Computed values

hexagonal LaGa2 in P6/mmm, after r2SCAN structural relaxation by r2SCAN with spin–orbit coupling + Boltzmann transport with a constant mean free path (remark: the same calculation in r2SCAN missed its lab check; the lattice has imaginary phonons at 295 K in one or more functionals) -> apparent carrier density from the size of the mean Hall coefficient at 295 K 16.5 ×10²² cm⁻³, Hall mobility at 295 K per nm of mean free path 0.203 cm²/(V s)
SrMg2Pd in Cmcm, r2SCAN structure, axes a < c < b by r2SCAN with spin–orbit coupling + Boltzmann transport with a constant mean free path (remark: the same calculation in r2SCAN missed its lab check; so anisotropic that a polycrystal's value can lie far from the mean) -> apparent carrier density from the size of the mean Hall coefficient at 295 K 4.87 ×10²² cm⁻³, Hall mobility at 295 K per nm of mean free path 0.804 cm²/(V s)
tetragonal ScAg4 in I4/m, after r2SCAN structural relaxation by r2SCAN + Boltzmann transport with a constant mean free path (remark: this method missed its lab check) -> apparent carrier density from the size of the mean Hall coefficient at 295 K 2.35 ×10²² cm⁻³, Hall mobility at 295 K per nm of mean free path 1.64 cm²/(V s)
hexagonal LuOs3B2 in P6/mmm, after r2SCAN structural relaxation by PBEsol + Boltzmann transport with a constant mean free path (remark: the same calculation in r2SCAN missed its lab check; the mean Hall coefficient's sign depends on the scattering that is assumed) -> apparent carrier density from the size of the mean Hall coefficient at 295 K 19.0 ×10²² cm⁻³, Hall mobility at 295 K per nm of mean free path 0.267 cm²/(V s)
Zr3Al4C6 in R-3m, r2SCAN structure by r2SCAN + Boltzmann transport with a constant mean free path (remark: this method missed its lab check; may not be converged; so anisotropic that a polycrystal's value can lie far from the mean) -> apparent carrier density from the size of the mean Hall coefficient at 295 K 0.624 ×10²² cm⁻³, Hall mobility at 295 K per nm of mean free path 2.65 cm²/(V s)
PdIn in Pm-3m, r2SCAN structure by r2SCAN + Boltzmann transport with a constant mean free path (remark: this method missed its lab check) -> apparent carrier density from the size of the mean Hall coefficient at 295 K 9.62 ×10²² cm⁻³, Hall mobility at 295 K per nm of mean free path 0.717 cm²/(V s)
ZrCuGa in P63/mmc, r2SCAN structure by PBEsol + Boltzmann transport with a constant mean free path (remark: the same calculation in r2SCAN missed its lab check; the lattice has imaginary phonons at 295 K in one or more functionals) -> apparent carrier density from the size of the mean Hall coefficient at 295 K 2.95 ×10²² cm⁻³, Hall mobility at 295 K per nm of mean free path 2.00 cm²/(V s)
LuMo6S8 in R-3, r2SCAN structure by r2SCAN + Boltzmann transport with a constant mean free path (remark: this method missed its lab check; so anisotropic that a polycrystal's value can lie far from the mean) -> apparent carrier density from the size of the mean Hall coefficient at 295 K 0.358 ×10²² cm⁻³, Hall mobility at 295 K per nm of mean free path 3.69 cm²/(V s)
LaOs4B4 in P42/n, r2SCAN structure by r2SCAN + Boltzmann transport with a constant mean free path (remark: this method missed its lab check) -> apparent carrier density from the size of the mean Hall coefficient at 295 K 1.80 ×10²² cm⁻³, Hall mobility at 295 K per nm of mean free path 1.70 cm²/(V s)
orthorhombic Pd2Ga in Pnma, r2SCAN-optimized geometry with lattice parameters b < a < c by HSE06 + Boltzmann transport with a constant mean free path (remark: the same calculation in r2SCAN missed its lab check) -> apparent carrier density from the size of the mean Hall coefficient at 295 K 10.9 ×10²² cm⁻³, Hall mobility at 295 K per nm of mean free path 0.437 cm²/(V s)
γ-titanium monohydride in P42/mmc, after r2SCAN structural relaxation by HSE06 + Boltzmann transport with a constant mean free path (remark: the same calculation in r2SCAN missed its lab check; the lattice has imaginary phonons at 295 K in one or more functionals; so anisotropic that a polycrystal's value can lie far from the mean) -> apparent carrier density from the size of the mean Hall coefficient at 295 K 2.24 ×10²² cm⁻³, Hall mobility at 295 K per nm of mean free path 1.48 cm²/(V s)
3R-tantalum carbosulfide in R-3m, after r2SCAN structural relaxation by r2SCAN with spin–orbit coupling + Boltzmann transport with a constant mean free path (remark: the same calculation in r2SCAN missed its lab check; without dispersion, so weakly bound layers or chains may lie too far apart; so anisotropic that a polycrystal's value can lie far from the mean; numerically unsure, as it hardly conducts in one direction) -> apparent carrier density from the size of the mean Hall coefficient at 295 K 2.87 ×10²² cm⁻³
orthorhombic SrHg2 in Imma, r2SCAN-optimized geometry with lattice parameters a < b < c by HSE06 + Boltzmann transport with a constant mean free path (remark: the same calculation in r2SCAN missed its lab check) -> apparent carrier density from the size of the mean Hall coefficient at 295 K 2.04 ×10²² cm⁻³, Hall mobility at 295 K per nm of mean free path 1.68 cm²/(V s)
CrB-type YGe, r²SCAN meta-GGA geometry, axes labelled b, a, c from longest to shortest by PBEsol + Boltzmann transport with a constant mean free path (remark: the same calculation in r2SCAN missed its lab check; so anisotropic that a polycrystal's value can lie far from the mean) -> apparent carrier density from the size of the mean Hall coefficient at 295 K 3.58 ×10²² cm⁻³, Hall mobility at 295 K per nm of mean free path 0.965 cm²/(V s)
orthorhombic Cu3Al in Pmmn, r2SCAN-relaxed structure, a < c < b by HSE06 + Boltzmann transport with a constant mean free path (remark: the same calculation in r2SCAN missed its lab check) -> apparent carrier density from the size of the mean Hall coefficient at 295 K 14.0 ×10²² cm⁻³, Hall mobility at 295 K per nm of mean free path 0.584 cm²/(V s)
filled beta-Mn-type Mo3Ni2N, after r2SCAN structural relaxation by PBEsol + Boltzmann transport with a constant mean free path (remark: the same calculation in r2SCAN missed its lab check; may not be converged) -> apparent carrier density from the size of the mean Hall coefficient at 295 K 8.40 ×10²² cm⁻³, Hall mobility at 295 K per nm of mean free path 0.194 cm²/(V s)